DFT results

- C2F6O3 (space group P-1, triclinic): r²SCAN+D3(BJ) (remark: without LO-TO splitting) highest zone-center phonon frequency 1276 cm⁻¹
- Ag4PdNi (space group Pmmm, orthorhombic), on the lattice of PtPdAg4: SevenNet-0 (machine-learned potential) (remark: without LO-TO splitting) highest zone-center phonon frequency 160 cm⁻¹
- CuHg2InSe4 (space group I-4): HSE volume 27.0 Å³ per atom
- CaSr2Ra3Se3Te3 (space group Cm, monoclinic): r²SCAN+D3(BJ)-ATM (remark: doubtful: it includes the strain energy of another functional's geometry) formation energy -2.12 eV per atom
- ordered In0.25Al0.75Sb (space group Pmm2, orthorhombic), +1.6% uniaxial strain along [100]: r²SCAN calculated band gap 1.17 eV
- NaLaVO4 (space group P4/nmm): r²SCAN (remark: not the ground state) net magnetic moment 0.14 μB per atom
- InNiPdZn (space group F-43m, cubic): SOGGA11 lowest optical phonon at the zone centre (negative if imaginary) 112.4 cm⁻¹
- CdPbSSe (space group P3m1, trigonal): r²SCANh calculated band gap 2.18 eV
- Sc2N (space group P6_3mc, hexagonal): MACE-MPA-0 (machine-learned potential) (remark: without LO-TO splitting) highest zone-center phonon frequency 420 cm⁻¹
- K2CuI (space group Cmcm): HSE formation energy -0.65 eV per atom
- ScY2ZnN (space group P4/mmm, tetragonal): GGA-PBEsol volume 19.5 Å³ per atom
- SiS2 (space group Cc, monoclinic): HSE06@PBE calculated band gap 3.79 eV